{"formula": "bixbyite In2O3", "case": "F_{i}–Mo_{In}, charge 0, spin 1, on the In site with 6 O at a mean 2.19 Å, about C1 symmetry, nucleus: In with 6 O at 2.13 to 2.25 Å, 3.34 Å from the atom with the most spin", "xc": "PBEsol on HSE06 geometries", "CQ(¹¹⁵In) [MHz]": 150, "site spin magnetisation (Voronoi-cell integration) [electrons]": 0.008}